First-principles data

Ba2CdO3 in Immm | r²SCAN | volume: 18 Å³ per atom
BN in F-43m, +0.75% shear, axes [110] and [001] | PET-OMat-S+D3(BJ) (machine-learned potential) | energy relative to the unstrained cell: 0.344 meV/atom | shear stress: 2.856 GPa